compound	space group	method	remark	energy of mixing from KTlAu2Te2 and RbTlAu2Te2 in the P-3m1 structure [meV/atom]
monoclinic RbKTl$_2$Au$_4$Te$_4$	C2/m	TM	doubtful: it includes the strain energy of another functional's geometry	1.637